Simulation summary

| Compound | Symmetry | System | Functional | Result | experimental value |
|---|---|---|---|---|---|
| A15 trimolybdenum silicide(321) surface | - | - | r²SCAN | surface energy 2.94 J/m² | - |
| Li2HfWO6 | R3 | - | r²SCAN | density 7.39 g/cm³; energy above competing phases 41 meV/atom; cohesive energy 6.25 eV/atom | - |
| orthorhombic CClF3 (CFC-13) | Cmc21, orthorhombic | - | r2SCAN+D4 | volume 15.9 Å³ per atom | - |
| rock-salt barium selenide | - | - | diffusion Monte Carlo on cohesion (with LDA's fixed nodes) | cohesive energy by diffusion Monte Carlo 4.65 eV per atom | cohesive energy = 191 kcal/mol (298 K) |
| tetragonal CaMnFeGe2 | I-4m2, tetragonal | - | r²SCAN | shear modulus 46 GPa; Young's modulus 116 GPa | - |
| orthorhombic RbSc2F7 | Cmmm, orthorhombic | - | r²SCAN | shear modulus 43 GPa; Young's modulus 110 GPa | - |
| rhombohedral LiPbCl3(10-11) surface | R3c, rhombohedral | - | r2SCAN+rVV10 | surface energy 0.40 J/m² | - |
| monoclinic Tl8S3I2 | C2/m, monoclinic | - | r2SCAN+rVV10 | shear modulus 5 GPa; Young's modulus 13 GPa | - |
| monoclinic Sr2ScF7 | P21/c, monoclinic | - | r²SCAN | net magnetic moment 0.00 μB per atom | - |
| orthorhombic BaSr2MgO4 | Cmmm, orthorhombic | - | r²SCAN | volume 16.1 Å³ per atom | - |
| orthorhombic TiWB2 | Amm2, orthorhombic | - | r²SCAN | volume 10.2 Å³ per atom | - |
| Cu2ZnSiSe4 | I-4 | - | r2SCAN+rVV10 | bulk modulus 75 GPa | - |
| orthorhombic Zr2CuGe4(113) surface | Amm2, orthorhombic | - | r²SCAN | surface energy 0.58 J/m² | - |
| CaCuF4 | I4/mcm | element: Cu | r2SCAN+U+V (U and V by linear response) | band gap by r2SCAN+U+V 5.75 eV | - |
| orthorhombic Ti4PdCu | Cmmm, orthorhombic | - | r²SCAN | bulk modulus 142 GPa | - |
| orthorhombic Y3CdN(101) surface | Imma, orthorhombic | - | r²SCAN | surface energy 1.20 J/m² | - |
| pyrite-type magnesium ditelluride(201) surface | - | - | r2SCAN+rVV10 | surface energy 0.56 J/m² | - |
| rhombohedral Ba3ZnO4(0001) surface | R-3c, rhombohedral | - | r²SCAN | surface energy 0.53 J/m² | - |
| monoclinic Li2Ta3N5 | C2/m, monoclinic | - | r²SCAN | bulk modulus 250 GPa | - |
| pyrochlore Lu2Mn2O7 | - | - | HSE06 | volume 10.7 Å³ per atom | - |
| tetragonal Ra2HCl2F | P4/nmm, tetragonal | - | HSE06 | calculated least direct gap 5.26 eV | - |
| orthorhombic VMnGa5 | Cmmm, orthorhombic | - | r²SCAN | volume 15.0 Å³ per atom | - |
| orthorhombic CsGe3As3 | Pnma, orthorhombic | - | DD-r2SCANH with spin-orbit coupling | calculated band gap 1.49 eV | - |
| tetragonal Ti3Mn2Ag | P4/mmm, tetragonal | - | revTPSS | density 7.04 g/cm³; states at Fermi level 0.63 per eV per atom | - |